DFT results

With HSE06, we obtain for LaNiPtScZn4 in Amm2 a volume of 18.2 Å³/atom. Calculations on a (1 1 0)-oriented surface of Br6Cs2Ge in Fm-3m (15.1 Å thick film) with HSE06 yield an electron affinity of 4.92 eV. With LDA, we obtain for a (1 1 0)-oriented surface of MoNi2Zn in P4/mmm (9.3 Å thick film) (remark: doubtful: it includes the strain energy of another functional's geometry) a surface energy of 2.64 J/m2. Calculations on Ge2La2NSc2 in I4/mmm with optB88-vdW (remark: doubtful: the average over energy may be far from the value at the Fermi level itself, and can even change the other way) yield a density of states within about 0.4 eV of the Fermi level of 0.670 states/eV per atom. With PBEsol, we obtain for As2Au3CsRb2 in R-3m an elastic constant C33 of 48.96 GPa, an elastic constant C44 of 11.14 GPa, a Poisson's ratio (Hill average) of 0.310, a longitudinal speed of sound in a polycrystal of 2.233 km/s, a transverse speed of sound in a polycrystal of 1.171 km/s and an elastic Debye temperature of 125.8 K. With HSE06, we obtain for Pt3Ti2 in Cmcm a computed band gap of 0.00 eV. Calculations on the (100) surface of CaMnSb2 in P4/nmm (6.4 Å film) with HSE06 (remark: not the ground state; doubtful: it includes the strain energy of another functional's geometry) yield a surface energy of 1.08 J/m2. Calculations on a neutral Ga vacancy defect (VGa) in GaHfS in P4/nmm (24 atoms per supercell, pure elements as reference) with PBEsol yield a formation energy of 1.43 eV.